First-principles data

MACE-MPA-0+D3(BJ) (machine-learned potential) run on Ga2In6Sb5PAs2 [Cm, No. 8] finished: E_f = -0.09 eV per atom